DFT results

amorphous Ga-Zn oxide (Ga:Zn = 1:5), Zn atom (bonded to 4 O; 2.81 Å from the defect) at an O vacancy (charge +2; the missing O was bonded to 1 Ga and 2 Zn; nearest metals Zn at 2.0 Å, Zn at 2.7 Å, Ga at 2.7 Å, Zn at 2.8 Å and Zn at 3.0 Å)
functional: r2SCAN
remark: not checked against measurements; a learned potential made the glass; includes a lasting rearrangement of the glass; without the cell's charged background, about 0.2 eV higher per unit of positive charge; with the core hole its sign may differ
initial-state Zn 1s core-level binding energy shift relative to the Zn average in the defect-free film: 0.13 eV
initial-state Zn 1s core-level binding energy shift relative to the same atom in the defect-free structure: 0.19 eV

RhCl3* → RhCl2* + Cl* on Rh(111) precovered with 9.9 O/nm², cell cross-section 1.01 nm^2
functional: rev-vdW-DF2
remark: this method missed its lab check on clean surfaces' barriers; the layer rearranges into a higher form than its reference, and a lower one may exist; the search may have missed a lower arrangement of the layer
forward barrier Ea,fwd, referenced to the adsorbed reactant: 0.63 eV
reverse barrier referenced to the products adsorbed separately: 0.26 eV
apparent activation energy relative to the gas-phase reactant: -1.85 eV

amorphous Ga-Zn-O with Ga:Zn = 2:1, O atom (bonded to 2 Ga and 1 Zn; 3.73 Å from the defect) at an O vacancy (charge +2; the missing O was bonded to 3 Ga; nearest metals Ga at 2.5 Å, Ga at 3.3 Å, Zn at 3.3 Å, Zn at 3.4 Å and Ga at 3.5 Å)
functional: r2SCAN
remark: such values missed their lab check; a learned potential made the glass; includes a lasting rearrangement of the glass
C_Q(¹⁷O): 6.09 MHz
η (EFG): 0.41

hydroxylated α-cristobalite SiO2(101) (single silanols, 4.9 OH/nm²), reaction Ga-O-H* + Ti(OMe)4 → Ga-O-Ti(OMe)3* + MeOH (next cycle's ligand exchange; following O-H* + GaMe3 → O-GaMe2* + CH4 and then O-GaMe2* + H2O → O-GaMe(OH)* + CH4 and then O-GaMe(OH)* + H2O → O-Ga(OH)2* + CH4; the grafted Ga is bonded to one O and one OH of the surface), slab area 1.63 nm² per cell
functional: HSE06-D3(BJ)//r²SCAN+rVV10 with a ωB97M-V cluster correction
remark: not checked against measurements; includes a rearrangement of the surface; other bonds change too; the reference surface relaxed to a lower form; the starting fragment isn't quite the equation's
adsorption energy prior to reaction (negative values indicate binding): -1.65 eV

amorphous Ga2O3, H atom (neighbours Ga at 1.51 Å (which has 3 O); nearest O at 2.25 and 2.46 Å) at interstitial H (charge -1; as H on metal; nearest metals Ga at 1.5 Å, Ga at 2.4 Å, Ga at 3.1 Å, Ga at 3.2 Å and Ga at 3.3 Å)
functional: r2SCAN
remark: such values missed their lab check, which had only other elements; a learned potential made the glass; usually not the lowest form at this charge
²H quadrupole coupling constant C_Q: 0.099 MHz
η (EFG): 0.02

amorphous InGaZnO4 of low density (5.53 g/cm³), Ga atom (with a share of the trapped electrons; neighbours O at 1.87, 1.87 and 2.04 Å; nearest metal Zn at 2.40 Å; 1.45 Å from the defect) at an O vacancy with one H 2.7 Å away (charge -1; as H on metal; the missing O was bonded to 1 Ga and 2 Zn; the metals nearest to the vacant site are Ga at 1.4 Å, Zn at 1.8 Å, Ga at 2.9 Å, Zn at 3.4 Å and Ga at 3.7 Å)
functional: HSE06 on r²SCAN geometries
remark: such values missed their lab check; a learned potential made the glass; metals trap two of the electrons, and in HSE06 such forms are almost never as stable as charge +1
quadrupole interaction constant C_Q of the ⁷¹Ga nucleus: -31.1 MHz
η (EFG): 0.79

monoclinic hafnium(IV) oxide in P2_1/c, No. 14, Sc_Hf-N_O associate, charge state -1, total spin 1/2, O site with CN = 4 (avg. O–Hf 2.20 Å), point group ≈ C1
functional: HSE06
remark: this charge is never the stable one
total spin-up minus spin-down population of the Hf atoms: -0.01 electrons
total spin-up minus spin-down population of the N atoms: 0.80 electrons
total spin-up minus spin-down population of the O atoms: 0.18 electrons
total spin-up minus spin-down population of the Sc atoms: 0.03 electrons

normal spinel magnesium aluminium oxide, vanadium replacing Mg, using elemental reference phases for the atomic chemical potentials
functional: r²SCAN with HSE06 band edges
remark: not checked against measurements
defect formation energy at mid-gap: 1.49 eV
stable charge state q at midgap EF: 1 e